Simulation summary

V₂MnAl (space group P4₂/mmc) (using the V₂MoAl cell parameters) was studied in DFT (r2SCAN), where its average nearest-neighbor distance ⟨dNN⟩ equals 2.482 Å and its ⟨dNN⟩ (Mn site, 14-fold coordination) equals 2.814 Å. Ni₅CuP (space group P4/mmm) (using the Pt₅CuP cell parameters) was studied in DFT (r2SCAN), where its average nearest-neighbor distance ⟨dNN⟩ equals 2.483 Å and its d_avg (Ni site to first-shell neighbours) equals 2.638 Å. Within DFT (r2SCAN), Pt6CdAl (space group P4/mmm) (on the lattice of Pt6InAl) is found to have an average nearest-neighbor distance ⟨dNN⟩ of 2.742 Å and a ⟨dNN⟩ (Cd site, 12-fold coordination) of 2.849 Å. SrZrSbPO8 (space group Cm) (on the lattice of SrZrSbAsO8) was studied in hybrid DFT (HSE06), where its average nearest-neighbor distance ⟨dNN⟩ equals 1.789 Å and its ⟨dNN⟩ (P site, 4-fold coordination) equals 1.547 Å.